Calculated properties

formula; method; remark; G_ads (harmonic), 10 Pa, 200 °C [eV]; G_ads (harmonic), 10 Pa, 300 °C [eV]; G_ads (harmonic), 10 Pa, 400 °C [eV]
adsorbed HCN on Ru(10-15); r²SCAN+rVV10//rev-vdW-DF2; the same calculation in rev-vdW-DF2 missed its lab check on binding energies; -1.69; -1.43; -1.17